Calculated properties

Within HSE06 hybrid DFT, interstitial Fe in zinc-blende ZnSe (F-43m) (charge +1, 3 unpaired electrons) is found to have a Fe-Zn bond length (3 nearest Zn atoms) of 2.63 Å, a radial force constant k_r between Fe and each of its 3 nearest Zn neighbours of 2.2 eV/Å², a d(Fe–Zn) for the 4th nearest Zn atom of 2.68 Å, a Fe–Zn stretching force constant for the 4th nearest Zn atom of 2.2 eV/Å², a Fe-Se bond length (3 nearest Se atoms) of 2.78 Å and a radial force constant k_r between Fe and each of its 3 nearest Se neighbours of 0.7 eV/Å².